DFT results

Formula	Space group	Theory	Heat of formation [eV per atom]
Mg3HgS2Se2	R3m	PBEsol	-1.00
FeAu	R-3m	r2SCAN	0.22